formula; space group; theory; formation energy [eV per atom]
Ni₉Si₂Sb; P4/mmm, tetragonal; r2SCAN; -0.31